When the (101) facet of TaNb2Si2 [P4/mbm] (12.3 Å thick) is calculated with r2SCAN+SOC, the work function is 3.87 eV.

When CuTaVO6 [P1] is calculated with PBEsol (remark: not the ground state), the formation energy is -2.13 eV per atom.

We ran r2SCAN on oxygen at the nitrogen position (site 4 of 5) in ordered Ta0.2Nb0.8N [Cm] (O doping level: 10%) and found that its lattice constant a is 7.708 Å, its lattice constant b is 2.949 Å, its lattice constant c is 10.06 Å, its mean distance from the doped site to its 6 nearest neighbours is 2.250 Å and its change in volume per atom is 0.181 %.

We ran optPBE-vdW on the (110) facet of ordered Sr0.5Ca1.5Zn [P4mm] (7.9 Å thick) (remark: doubtful: it includes the strain energy of another functional's geometry) and found that its surface energy is 0.57 J/m².

When the (110) surface of Hf5Co4Zn [P4/mmm] (6.7 Å film) is calculated with MACE-MPA-0 (machine-learned potential), the surface energy is 1.64 J/m².

When the neutral calcium vacancy in CaAg5 [F-43m] (calculated in a cell of 24 atoms) is calculated with r2SCAN, the mean outward shift of the defect site's first shell of neighbours is -0.027 Å and the largest shift of a host atom is 0.051 Å.

We ran r2SCAN on a neutral Cd-on-Al antisite (site 1 of 2) in CdAl2S3Se [P1] (35-atom cell) and found that its mean outward shift of the defect site's first shell of neighbours is 0.247 Å and its largest shift of a host atom is 0.270 Å.

We ran HSE06 on GeSb2SeTe3 [Cm] and found that its calculated widest gap near the Fermi level is 0.386 eV and its calculated gap between filled and empty levels is 0.386 eV.

We ran HSE06 on In substituting for Pb (site 1 of 3) in Pb3Sn2Se4Te [Cm] (1 in 9) (remark: doubtful: the cells may differ in a second way, such as a distortion that only some of them made, so their differences needn't come from the stated change) and found that its calculated widest gap near the Fermi level is 0.382 eV.

We ran r2SCAN on the (110) facet of GeSiC [I41md] (4.7 Å thick) and found that its mean distance to the nearest neighbour is 1.825 Å, its distance between the film's outermost nuclei is 2.897 Å and its shortest distance between two atoms is 1.779 Å.

We ran HSE12s on the (111) facet of Ca2RuH6 [Fm-3m] (8.2 Å thick) and found that its calculated band gap is 4.00 eV.

When Ti2VSi3 [Amm2] is calculated with LDA, the density of states within about 0.4 eV of the Fermi level is 0.703 states/eV per atom.

We ran PBEsol on the (001) facet of ordered Ge0.5Si0.5O2 [P-421m] (16.8 Å thick) and found that its ionization potential is 6.34 eV.

We ran r2SCAN on the (010) facet of BaAs3 [P21/c] (11.7 Å thick) and found that its surface energy is 0.47 J/m².

We ran HSE06 on the (100) facet of Ir8Pt [I4/mmm] (4.1 Å thick) and found that its density of states within about 0.2 eV of the Fermi level is 0.881 states/eV per atom.

We ran PBEsol on the (11-20) surface of Zr2Ti2CN3 [R3m] (7.8 Å film) and found that its density of states within about 0.2 eV of the Fermi level is 0.409 states/eV per atom.

When the (100) facet of Ta3Ni4 [I4/mmm] (4.7 Å thick) is calculated with r2SCAN+rVV10 (remark: doubtful: it includes the strain energy of another functional's geometry), the surface energy is 3.46 J/m².

When TiCoPtCu [Pmmm] is calculated with HISS, the density of states within about 0.4 eV of the Fermi level is 0.210 states/eV per atom.

When the neutral arsenic vacancy in BaRu2AsP [I4mm] (calculated in a cell of 25 atoms) is calculated with r2SCAN, the density of states within about 0.4 eV of the Fermi level is 0.587 states/eV per atom.

When the neutral selenium vacancy (next to 1 Mg, 3 Pb and 2 Sn) in MgPb2SnSe4 [P-1] (calculated in a cell of 32 atoms) is calculated with HSE06, the calculated widest gap near the Fermi level is 0.739 eV and the calculated gap between filled and empty levels is 0.739 eV.

When germanium at the arsenic position (site 3 of 3) in Ba2Au3CuAs4 [C222] (substitution level 1/12) is calculated with PET-MAD-S 1.6 (machine-learned potential), the substitution energy is 0.42 eV.

When the (100) facet of La4InTe3 [I4/mmm] (12.8 Å thick) is calculated with HSE12 (remark: doubtful: it includes the strain energy of another functional's geometry), the surface energy is 0.50 J/m².

When Nb substituting for Sn in BeSnPAs [I212121] (1 in 8) is calculated with SevenNet-0 (machine-learned potential), the substitution energy is 0.38 eV.

When the (010) facet of Cd2HgO3 [Imm2] (10.8 Å thick) is calculated with HISS+SOC, the calculated band gap is 1.51 eV.